Computed values

[GFN1-xTB (tight binding)] Ti2ZrHfS8 (space group Cmm2), ε_biax = +2% in the (001) plane: calculated lowest direct band-gap energy E_dir = 0.371 eV
[PBE+D3] thortveitite-type In2Ge2O7: directionally averaged hole effective mass (harmonic mean) = 1.328 m₀
[GGA-PBE] Pt9Fe2Mn (space group P4/mmm), constrained to the MnFe2Ni9 lattice: N(E) within ~0.4 eV of E_F = 0.954 states/eV per atom, degree of spin polarisation around E_F = -12.65 %, max. atomic spin moment m_s = 3.113 μ_B
[AM05] Ga3PAsSb (space group P3m1), constrained to the Al3PAsSb lattice: calculated band gap = 0.00 eV
[GGA-PBE] Ti4HfC2N3 (space group Imm2), ε_biax = -2% in the (001) plane: calculated band gap = 0.00 eV
[GGA-PBEsol] NbLaBa2O6 (space group P4/mmm), under 7.5 GPa: N(E) within ~0.2 eV of E_F = 0.178 states/eV per atom
[GGA-PBEsol] Ga4SbAs3 (space group P-43m), -3% axial strain in the [110] direction: calculated band gap = 0.00 eV; vs experimental value: GaAs0.75Sb0.25 (alloy, F-43m): band gap = 1.08 eV (film, 300 K, photoemission)
[GGA-PBE] Hf3Zr3TiN7 (space group I4mm), -2.4% biaxial strain in the (100) plane: volume per atom = 11.3 Å3/atom
[PBE+D3(BJ)] Ca6Sb3Br2Cl (space group P31m): formation energy = -1.46 eV atom⁻¹
[GGA-PBE] GeS, 2D form (remark: doubtful): lattice constant b = 4.456 Å
[rev-vdW-DF2] ZnCdSe2 (space group P-3m1): directionally averaged hole effective mass (harmonic mean) = 0.800 m₀
[GGA-PBE] NiPdSi (space group F-43m): mass per unit volume = 7.314 g/cc, average nearest-neighbour interatomic distance = 2.424 Å, cell parameter a = 5.598 Å, average of the 4 shortest interatomic distances from the Pd site = 2.424 Å